Simulation summary

| compound | space group | theory | smallest interatomic separation [angstrom] |
|---|---|---|---|
| BaS₂ (barium sulfide) | C2/c | DFT-PBEsol | 2.124 |